| Compound | Symmetry | System | Functional | Remark | Result |
|---|---|---|---|---|---|
| HfZr2SnS8 | C2/m | +1.5% (001) biaxial strain | GGA-PBE | - | energy relative to the unstrained cell 2.561 meV/atom; mean in-plane stress, positive in tension 1.292 GPa |
| Sn4S7Se | P3m1 | +2.4% (0001) biaxial strain | DFT-LDA | doubtful: it includes the strain energy of another functional's geometry | energy relative to the unstrained cell 20.95 meV/atom |